Computed values

According to DFT-r2SCAN, a Ga atom (bonded to 4 O; 2.76 Å from the defect) at interstitial H (charge -1; as H on metal; nearest metals Ga at 1.5 Å, Ga at 2.8 Å, Zn at 3.0 Å, Ga at 3.1 Å and Zn at 3.7 Å) in low-density a-InGaZnO4 model with ρ = 5.24 g·cm⁻³ (remark: such values missed their lab check; a learned potential made the glass; usually not the lowest form at this charge) has a quadrupole coupling C_Q of ⁷¹Ga of 14.2 MHz and a field-gradient asymmetry η of 0.06.